First-principles data

amorphous In-Zn oxide (In:Zn = 2:1), In atom (with a share of the trapped electrons; neighbours O at 2.10, 2.12 and 2.21 Å; nearest metal In at 2.85 Å; 2.49 Å from the defect) at interstitial H (charge -1; as a hydroxyl; nearest metals Zn at 2.4 Å, In at 2.5 Å, Zn at 2.6 Å, In at 2.8 Å and In at 3.1 Å)
functional: r2SCAN ΔSCF
remark: not checked against measurements; a learned potential made the glass; metals trap two of the electrons, and in HSE06 such forms are almost never as stable as charge +1; includes a lasting rearrangement of the glass; without the cell's charged background, about 0.2 eV higher per unit of positive charge
In 3d core-level binding energy shift relative to the In average in the defect-free film: 0.02 eV